Relaxed structures from a DFT study of NF3 adsorbed on fluorinated rutile SnO2(110), with 4.7 terminal F and 4.7 bridging F per nm²

They can include metastable forms and reference structures, such as a clean host or a free molecule. Learned potentials proposed many of the starting structures, and made any amorphous part.

A slab (F27NO84Sn48), relaxed in r2SCAN+rVV10 with the first 78 atoms held:
160
Lattice="11.7086 0 0 4.0184 10.9974 0 0 0 31" pbc="T T F"
F 2.622 1.834 5.001
F 5.241 3.667 5.001
F 7.865 5.499 5.001
F 10.487 7.33 5.001
F 13.108 9.16 5.001
F 4.019 10.996 5
F 7.162 0.92 5.77
F 9.783 2.751 5.77
F 12.404 4.586 5.769
F 3.317 6.419 5.77
F 5.939 8.251 5.77
F 8.559 10.085 5.769
Sn 11.705 0.003 6.897
Sn 2.618 1.837 6.897
Sn 5.239 3.67 6.898
Sn 7.86 5.502 6.898
Sn 10.481 7.336 6.897
Sn 13.102 9.168 6.897
O 9.626 0.186 7.003
O 4.697 1.655 7.011
O 12.247 2.019 7.004
O 7.318 3.487 7.01
O 3.159 3.853 7.006
O 9.939 5.321 7.011
O 5.781 5.686 7.006
O 12.559 7.154 7.012
O 8.402 7.519 7.005
O 3.473 8.987 7.01
O 11.023 9.352 7.005
O 6.094 10.82 7.011
Sn 5.851 0.004 7.1
Sn 8.472 1.837 7.101
Sn 11.093 3.67 7.098
Sn 13.714 5.503 7.1
Sn 4.627 7.336 7.1
Sn 7.248 9.169 7.099
O 7.161 0.921 8.353
O 9.782 2.755 8.352
O 12.402 4.587 8.352
O 3.316 6.42 8.352
O 5.937 8.254 8.352
O 8.558 10.087 8.352
O 11.704 0.006 8.982
O 2.617 1.838 8.983
O 5.239 3.671 8.984
O 7.86 5.503 8.984
O 10.481 7.336 8.983
O 13.102 9.17 8.983
Sn 1.308 0.92 10.277
Sn 3.929 2.753 10.277
Sn 6.55 4.586 10.278
Sn 9.171 6.419 10.278
Sn 11.792 8.252 10.277
Sn 14.413 10.085 10.277
O 9.217 0.771 10.363
Sn 7.162 0.921 10.416
O 5.106 1.071 10.364
O 11.839 2.604 10.364
Sn 9.783 2.753 10.415
O 7.727 2.903 10.363
O 2.751 4.437 10.364
Sn 12.404 4.586 10.414
O 10.348 4.736 10.364
O 5.373 6.27 10.362
Sn 3.317 6.42 10.415
O 12.969 6.569 10.362
O 7.994 8.103 10.363
Sn 5.938 8.252 10.415
O 3.882 8.402 10.363
O 10.614 9.936 10.362
Sn 8.559 10.085 10.415
O 6.503 10.235 10.362
O 11.706 0.004 11.594
O 2.618 1.837 11.595
O 5.239 3.671 11.595
O 7.86 5.504 11.595
O 10.482 7.336 11.595
O 13.102 9.169 11.594
O 7.162 0.921 12.454
O 9.782 2.754 12.454
O 12.403 4.587 12.453
O 3.317 6.42 12.453
O 5.938 8.253 12.453
O 8.558 10.086 12.454
Sn 11.706 0.005 13.63
Sn 2.618 1.838 13.632
Sn 5.239 3.671 13.633
Sn 7.859 5.503 13.631
Sn 10.482 7.337 13.634
Sn 13.101 9.169 13.633
O 9.65 0.154 13.686
O 4.674 1.688 13.685
O 12.271 1.987 13.683
O 7.294 3.521 13.684
O 3.183 3.82 13.684
O 9.916 5.355 13.687
O 5.804 5.653 13.684
O 12.538 7.186 13.682
O 8.426 7.485 13.687
O 3.449 9.02 13.686
O 11.046 9.319 13.682
O 6.072 10.853 13.684
Sn 5.851 0.005 13.772
Sn 8.472 1.837 13.773
Sn 11.093 3.671 13.77
Sn 13.714 5.503 13.77
Sn 4.627 7.337 13.771
Sn 7.249 9.169 13.772
O 7.161 0.921 15.067
O 9.783 2.755 15.065
O 12.404 4.586 15.065
O 3.316 6.419 15.065
O 5.937 8.253 15.065
O 8.559 10.086 15.066
O 11.709 0.008 15.692
O 2.618 1.839 15.695
O 5.238 3.671 15.696
O 7.855 5.501 15.692
O 10.485 7.34 15.696
O 13.098 9.167 15.696
Sn 1.308 0.923 16.949
Sn 3.928 2.754 16.948
Sn 6.547 4.586 16.95
Sn 9.167 6.419 16.936
Sn 14.415 10.089 16.936
O 9.241 0.742 17.036
O 5.083 1.103 17.044
O 11.862 2.573 17.045
O 7.702 2.937 17.043
O 2.774 4.405 17.044
O 10.324 4.77 17.038
O 5.394 6.237 17.045
O 12.945 6.603 17.04
O 8.013 8.071 17.036
Sn 11.792 8.252 16.962
O 3.858 8.436 17.037
O 10.639 9.902 17.048
O 6.48 10.27 17.043
Sn 7.163 0.92 17.153
Sn 9.782 2.756 17.151
Sn 12.403 4.588 17.15
Sn 3.315 6.421 17.15
Sn 5.936 8.254 17.151
Sn 8.559 10.084 17.153
F 11.704 0.005 18.273
F 2.619 1.839 18.279
F 5.237 3.67 18.279
F 7.86 5.505 18.273
F 10.46 7.33 18.272
F 13.116 9.186 18.272
F 9.784 2.758 19.048
F 12.404 4.599 19.049
F 3.305 6.425 19.049
F 5.933 8.253 19.048
F 7.166 0.92 19.05
F 8.558 10.081 19.05
N 12.288 7.529 20.384
F 11.505 8.67 20.573
F 11.62 6.603 21.141
F 13.382 7.808 21.159

A slab (F27NO84Sn48), relaxed in r2SCAN+rVV10 with the first 78 atoms held:
160
Lattice="11.7086 0 0 4.0184 10.9974 0 0 0 31" pbc="T T F"
F 2.622 1.834 5.001
F 5.241 3.667 5.001
F 7.865 5.499 5.001
F 10.487 7.33 5.001
F 13.108 9.16 5.001
F 4.019 10.996 5
F 7.162 0.92 5.77
F 9.783 2.751 5.77
F 12.404 4.586 5.769
F 3.317 6.419 5.77
F 5.939 8.251 5.77
F 8.559 10.085 5.769
Sn 11.705 0.003 6.897
Sn 2.618 1.837 6.897
Sn 5.239 3.67 6.898
Sn 7.86 5.502 6.898
Sn 10.481 7.336 6.897
Sn 13.102 9.168 6.897
O 9.626 0.186 7.003
O 4.697 1.655 7.011
O 12.247 2.019 7.004
O 7.318 3.487 7.01
O 3.159 3.853 7.006
O 9.939 5.321 7.011
O 5.781 5.686 7.006
O 12.559 7.154 7.012
O 8.402 7.519 7.005
O 3.473 8.987 7.01
O 11.023 9.352 7.005
O 6.094 10.82 7.011
Sn 5.851 0.004 7.1
Sn 8.472 1.837 7.101
Sn 11.093 3.67 7.098
Sn 13.714 5.503 7.1
Sn 4.627 7.336 7.1
Sn 7.248 9.169 7.099
O 7.161 0.921 8.353
O 9.782 2.755 8.352
O 12.402 4.587 8.352
O 3.316 6.42 8.352
O 5.937 8.254 8.352
O 8.558 10.087 8.352
O 11.704 0.006 8.982
O 2.617 1.838 8.983
O 5.239 3.671 8.984
O 7.86 5.503 8.984
O 10.481 7.336 8.983
O 13.102 9.17 8.983
Sn 1.308 0.92 10.277
Sn 3.929 2.753 10.277
Sn 6.55 4.586 10.278
Sn 9.171 6.419 10.278
Sn 11.792 8.252 10.277
Sn 14.413 10.085 10.277
O 9.217 0.771 10.363
Sn 7.162 0.921 10.416
O 5.106 1.071 10.364
O 11.839 2.604 10.364
Sn 9.783 2.753 10.415
O 7.727 2.903 10.363
O 2.751 4.437 10.364
Sn 12.404 4.586 10.414
O 10.348 4.736 10.364
O 5.373 6.27 10.362
Sn 3.317 6.42 10.415
O 12.969 6.569 10.362
O 7.994 8.103 10.363
Sn 5.938 8.252 10.415
O 3.882 8.402 10.363
O 10.614 9.936 10.362
Sn 8.559 10.085 10.415
O 6.503 10.235 10.362
O 11.706 0.004 11.594
O 2.618 1.837 11.595
O 5.239 3.671 11.595
O 7.86 5.504 11.595
O 10.482 7.336 11.595
O 13.102 9.169 11.594
O 7.162 0.921 12.454
O 9.783 2.753 12.453
O 12.404 4.587 12.453
O 3.317 6.42 12.454
O 5.938 8.252 12.454
O 8.559 10.085 12.454
Sn 11.705 0.004 13.633
Sn 2.619 1.838 13.63
Sn 5.239 3.67 13.633
Sn 7.86 5.503 13.633
Sn 10.481 7.335 13.631
Sn 13.104 9.169 13.633
O 9.649 0.154 13.681
O 4.675 1.688 13.684
O 12.271 1.986 13.686
O 7.295 3.521 13.684
O 3.184 3.82 13.684
O 9.916 5.353 13.683
O 5.805 5.652 13.685
O 12.537 7.187 13.687
O 8.425 7.485 13.684
O 3.45 9.019 13.681
O 11.047 9.318 13.686
O 6.071 10.853 13.687
Sn 5.851 0.004 13.771
Sn 8.473 1.837 13.771
Sn 11.094 3.67 13.77
Sn 13.715 5.503 13.771
Sn 4.627 7.336 13.771
Sn 7.248 9.169 13.772
O 7.162 0.921 15.065
O 9.783 2.754 15.065
O 12.404 4.586 15.064
O 3.317 6.42 15.066
O 5.937 8.252 15.066
O 8.56 10.085 15.065
O 11.702 0.001 15.696
O 2.623 1.84 15.692
O 5.24 3.67 15.696
O 7.86 5.502 15.696
O 10.478 7.333 15.692
O 13.107 9.171 15.696
Sn 1.311 0.922 16.936
Sn 3.931 2.754 16.949
Sn 6.55 4.587 16.948
Sn 9.17 6.418 16.95
Sn 11.79 8.249 16.937
O 9.241 0.738 17.04
O 5.084 1.103 17.045
O 11.862 2.571 17.038
O 7.705 2.935 17.044
O 2.776 4.404 17.043
O 10.325 4.768 17.045
O 5.395 6.238 17.044
O 12.945 6.599 17.036
O 8.017 8.069 17.043
O 3.858 8.436 17.047
O 10.638 9.902 17.038
Sn 14.413 10.086 16.962
O 6.484 10.268 17.036
Sn 7.163 0.92 17.151
Sn 9.784 2.753 17.15
Sn 12.405 4.585 17.15
Sn 3.316 6.42 17.153
Sn 5.938 8.254 17.153
Sn 8.56 10.084 17.151
F 0.017 0.011 18.272
F 2.618 1.836 18.273
F 5.241 3.67 18.279
F 7.86 5.501 18.279
F 10.483 7.336 18.273
F 13.09 9.152 18.272
F 7.171 0.919 19.049
F 9.783 2.743 19.049
F 12.403 4.583 19.048
F 3.312 6.421 19.05
F 8.563 10.085 19.048
F 5.938 8.257 19.05
N 13.896 10.823 20.386
F 14.693 9.691 20.579
F 12.796 10.523 21.145
F 10.523 0.756 21.156
